DFT-PBEsol predicts that a neutral silicon vacancy (V_{Si}) in Li4Mg2SiSn (Cmm2) (32-atom cell) has a mean outward shift of the defect site's first shell of neighbours of 0.030 Å and a largest shift of a host atom of 0.204 Å.
DFT-PBE gives NbTaV2O8 (Pm) a net moment of 0.33 μB per atom.
PBEsol+D3(BJ) gives the (0001) surface of α-Al2O3 (R-3c) (6.6 Å film) (remark: doubtful: it includes the strain energy of another functional's geometry) a surface energy of 1.99 J/m². Experiment gives Al2O3 (R-3c) a mean surface energy of 1 J/m² (from equilibrium with liquid nickel, sessile drop).
rev-vdW-DF2 gives TaSnS4 (P2/m) an energy of formation of -0.82 eV per atom.